formula	theory	remark	thermochemical threshold at 0 K [eV]
gas-phase ion-pair formation e⁻ + CuCp(OH2) → CuCp⁻ + H2O⁺ + e⁻	PBE0-D3(BJ)//ωB97X-D3(BJ)	not checked against measurements; a structure keeps a stray imaginary mode	12.38
dissociative electron capture by gaseous HOF to give OH + F⁻	ωB97M-V//ωB97X-D3(BJ)	not checked against measurements	-1.30